Simulation summary

Task: estimate the MACE-MPA-0 (machine-learned potential) result for tetragonal ScTaO₄ (scandium orthotantalate) in P4̄m2.
Answer: lowest Γ-point phonon frequency excluding acoustic modes (imaginary reported as negative) -121.5 cm⁻¹

Task: estimate the LDA+U result for rhombohedral Fe1 O3 Sb1 in R3c (-0.5% biaxial strain in the (0001) plane).
Answer: maximum site-projected spin moment 4.218 Bohr magnetons

Q: What does DFT-PBEsol give for tetragonal Br1 Cl2 Cu3 in I4/mmm (remark: doubtful: the gap is so narrow that the bands may be inverted)?
A: The electron effective mass is 0.36 m_0.

Task: estimate the DFT-r2SCAN result for Sr2ZrTiO6 in I4/m (-0.5% uniaxial strain along [001]).
Answer: theoretical minimum direct band gap 3.138 eV

Task: estimate the MACE-MPA-0 (machine-learned potential) result for WMoN2 in R3.
Answer: lowest Γ-point phonon frequency excluding acoustic modes (imaginary reported as negative) 102.8 cm⁻¹

Q: What does PBE+D3(BJ)+U give for orthorhombic Ag1 Cu3 O2 in Cmce?
A: The theoretical minimum direct band gap is 0.524 eV.

Task: estimate the EAM (force field) result for monoclinic Co2 Fe6 Ni3 Pt1 in Pm.
Answer: Voigt–Reuss–Hill shear modulus 43.09 GPa, Hill-averaged Young's modulus 118.0 GPa, Hill-averaged Poisson ratio 0.369, isotropic aggregate V_P 4.561 km s⁻¹, v_t (polycrystal) 2.080 km s⁻¹ and Debye temperature from elastic constants 309.7 K

Q: What does PBE+D3(BJ) give for trigonal ordered Hf₀.₅Ti₀.₅Cl₃ in P312 (at 3 GPa)?
A: The unit-cell parameter a is 5.913 Å, the unit-cell edge length c is 5.626 Å, the ρ is 4.280 g/cm^3, the mean nearest-neighbor separation is 2.444 Å and the mean Ti-site bond distance (CN = 6) is 2.442 Å.

Q: What does PET-OMat-S (machine-learned potential) give for monoclinic Ge1 N4 Si1 Sn1 in Pm?
A: The bulk modulus K is 145 GPa.

Task: estimate the PBE+U result for rhombohedral Au1 Bi1 Cr2 O6 in R3.
Answer: net spin moment 0.40 μB/atom

Q: What does DFT-PBEsol give for NaCl-type baria?
A: The electron effective mass is 0.47 m_0.
As measured, BaO (phase not stated) has an electron mass of 0.59 m_e (600 K, Hall mobility).

Task: estimate the DFT-PBEsol result for orthorhombic Pb3 Se2 Te1 in Immm.
Answer: average volume per atom 30.1 Å³/atom

Q: What does PBE+D3(BJ) give for tetragonal ordered Mg₀.₅Zn₀.₅Te in P4̄m2?
A: The theoretical energy band gap is 1.47 eV.

Task: estimate the PBE+D3(BJ) result for CdZnS2 in P3m1.
Answer: average volume per atom 22.4 Å³/atom

Task: estimate the rev-vdW-DF2 result for rhombohedral MnPSe₃ (manganese selenophosphate) in R3̄.
Answer: electron effective mass 2.17 m_0

Task: estimate the DFT-PBEsol result for monoclinic Ge1 Ni3 Pt1 Si3 in Pm (+2% uniaxial strain along [100]).
Answer: average volume per atom 13.0 Å³/atom